r²SCAN run on α-Ga2O3 (R-3c) with Nb on 6.25% of the Ga sites (2.6×10²¹ cm⁻³), periodic array of neutral dopants, at the undoped r2SCAN lattice, no spin-orbit coupling (remark: not checked against measurements; dopant states pin the Fermi level, so the carrier count is an estimate) finished: mean energy of the second-lowest minority-spin Nb d level in the conduction band (above the valence band edge) = 6.33 eV, bottom of the second-lowest minority-spin Nb d level in the conduction band (above the valence band edge) = 6.11 eV, top of the second-lowest minority-spin Nb d level in the conduction band (above the valence band edge) = 6.69 eV, filling of the second-lowest minority-spin Nb d level in the conduction band = 0.0 %, share on Nb of the second-lowest minority-spin Nb d level in the conduction band = 64 %